Calculated properties

crystal & symmetry & system & expt. & theory & formation energy [eV per atom] \\
\hline
LiLaTi₂O₆ & No. 146 & - & - & r2SCAN & -3.31 \\
NbVO₄ & No. 82 & - & - & r²SCAN+rVV10 & -2.85 \\
CaAlF₅ (calcium pentafluoroaluminate) & No. 62 & - & - & r2SCAN & -4.03 \\
MnAlO₃(OH) & No. 31 & - & - & r²SCAN+U & -2.24 \\
Mn6IrGa & P-6m2 & - & - & r2SCAN & -0.26 \\
LuOBr (lutetium oxybromide) & No. 129 & - & - & optB86b-vdW & -2.97 \\
CaOsB & No. 194 & - & - & r2SCAN & -0.18 \\
NaFeO₂ (sodium ferrite) & No. 152 & - & Na2Fe2O4 (phase not stated): formation enthalpy -1330.5 kJ/mol (298 K) & r²SCAN+U & -1.75 \\
CaBi₂Te₄ & No. 166 & - & - & rev-vdW-DF2 & -0.62 \\
Cu₃Ni₂O₅ & No. 1 & - & - & r2SCAN & -0.89 \\
AgAsSeS & No. 7 & - & - & r2SCAN & -0.14 \\
Na2Fe3O6 & C2/m & - & - & r²SCAN+U & -1.65 \\
KTaN₂ & No. 129 & - & - & r2SCAN & -1.02 \\
Ca2YTaO6 & R3 & - & - & r2SCAN & -3.46 \\
GdSc2O4 & Cmcm & - & - & PBE & -3.33 \\
LiTaPd2 & C2/m & - & - & r2SCAN & -0.28 \\
Ca₂CoO₂Br₂ & No. 64 & - & - & r²SCAN+U+rVV10 & -2.28 \\
Ca3Nd2Zn7 & Pbcm & - & - & r2SCAN & -0.25 \\
ZnSi2O2N2 & R-3m & - & - & r²SCAN+rVV10 & -1.74 \\
CaCO3 & P21/m & - & CaCO3 (limestone (calcite), R-3c): formation enthalpy -2.5017 eV/atom (298.15 K) & r²SCAN+rVV10 & -2.46 \\
Sr₂PdGe₂O₇ & No. 15 & - & - & r2SCAN & -2.05 \\
Ti₄VO₅ & No. 12 & non-spin-polarized & - & r2SCAN & -2.65 \\
EuMgSi & No. 189 & - & - & r2SCAN & -0.50 \\
RbCoF4 & P21/c & - & - & r²SCAN+U & -2.52 \\